Simulation summary

Crystal  Space group  Case  Functional  Remark  Result
Ru at the Σ13 (431)[-111] symmetric tilt grain boundary in bcc Mo  -  substituting for Mo, 0.99 solute atoms per nm²  PBEsol + Landauer transport  the same calculation in r2SCAN missed its lab check on pure metals' clean boundaries; may not be converged  excess specific resistance relative to the clean boundary 0.016 fΩ m²; specific resistance 0.787 fΩ m²; mean electron reflection probability 49.1 %; conductance per area from the Landauer formula 0.6245 ×10¹⁵ S/m²
tungsten mononitride (WN)  Pm-3m  diffusion of interstitial copper  PBEsol on r2SCAN geometries  not checked against measurements; a lower path may be missing  migration barrier in all three dimensions 4.16 eV; formation energy of the highest transition state for Cu migration, referenced to bulk Cu 6.55 eV
interstitial O in a stack of monoclinic ZrO2(010) between TiN(001) electrodes with 5.5 more O per nm²  -  2.4 Å inside the electrode from interface 1, 9.2×10¹³ per cm²  HSE06 hybrid DFT  one site in one model; the defect moves or rebonds away from this site; only its sign was checked against measurements  electron barrier shift (positive for an increase in effective work function) -0.05 eV
zinc blende AlN with Er on 4.17% of the cation sites  -  stress-free, one quasi-random Al46Er2N48 cell  r2SCAN+rVV10  -  effective coordination number around Al 4.0; average first-shell bond length of Al 1.895 angstrom; effective coordination number around Er 4.0; average first-shell bond length of Er 2.157 angstrom; effective coordination number around N 3.9; average first-shell bond length of N 1.899 angstrom